DFT results

## TaNbC2 in R-3m, neutral Nb vacancy, 28-atom cell
DFT-PBEsol results
mean outward shift of the defect site's first shell of neighbours: 0.029 Å
largest shift of a host atom: 0.098 Å

## HfTiS4 in Pc, neutral S vacancy defect (site 4 of 4), 24 atoms/cell
DFT-PBE results
mean outward shift of the defect site's first shell of neighbours: 0.140 Å
largest shift of a host atom: 0.517 Å

## CdZnSSe in P3m1, neutral Cd vacancy defect (next to 3 S and 1 Se), 32 atoms/cell
DFT-PBE results
mean outward shift of the defect site's first shell of neighbours: -0.166 Å
largest shift of a host atom: 0.230 Å

## TaTi3Si2Ge2 in Pmmm, neutral Ti vacancy defect (site 1 of 3), 32 atoms/cell
DFT-PBE results
mean outward shift of the defect site's first shell of neighbours: -0.030 Å
largest shift of a host atom: 0.127 Å